First-principles data

crystal & space group & system & theory & remark & result \\
\hline
K2CdGeS4 & #82 & - & DFT (LDA) & - & theoretical minimum direct energy gap 2.208 eV \\
NaLiCu2Br4 & #23 & - & HSEsol & doubtful: it relaxed to a cell whose proportions differ from the given one's by over 8% & theoretical minimum direct energy gap 4.187 eV; hole effective mass m_h* harmonically averaged over directions 0.977 m0 \\
ordered Mg0.5Cd0.5Te & #122 & - & r2SCAN+D3(BJ)-ATM & - & theoretical minimum direct energy gap 2.163 eV \\
ordered Mg0.8Zn0.2S & #119 & - & hybrid DFT (HSE06) & - & theoretical minimum direct energy gap 4.155 eV \\
ScGaAu2O6 & #10 & - & hybrid DFT (HSE06) & - & theoretical minimum direct energy gap 2.653 eV \\
AsNS2F6 & #12 & P = 1 GPa & HSE06+D3(BJ) & - & theoretical minimum direct energy gap 3.346 eV \\
Ba2ZnO2Br2 & C2/m & - & DD-RSH-CAM & - & theoretical minimum direct energy gap 6.629 eV \\
selenium dioxide & #26 & +1% axial strain in the [010] direction & DD-r2SCANH & - & theoretical minimum direct energy gap 6.704 eV \\
Al2B3P4As & #160 & - & hybrid DFT (HSE06) & - & theoretical minimum direct energy gap 2.214 eV \\
Al3P2Sb & #119 & biaxial ε_∥ = +2%, (001) plane & DFT (r2SCAN) & - & theoretical minimum direct energy gap 1.470 eV \\
InGaBP3 & P63mc & -2% biaxial strain in the (0001) plane & hybrid DFT (HSE06) & - & theoretical minimum direct energy gap 0.769 eV; elastic strain energy 9.237 meV/atom; ⟨σ_∥⟩ (tension positive) -4.034 GPa \\
GaSb3Se3Te3 & #6 & - & hybrid DFT (HSE06) & doubtful: the gap is so narrow that the bands may be crossed or inverted & theoretical minimum direct energy gap 0.688 eV \\